| Compound | System | Functional | Calculated band gap [eV] |
|---|---|---|---|
| stannic oxide | free-standing 2D crystal, 2L, θ = 180°, O atop Sn | PBE+D3(BJ) | 2.3 |